Task: estimate the GGA-PBEsol result for the (010) surface of NiAgCu2Al6 (Cm) (8.2 Å film).
Answer: work function 4.66 eV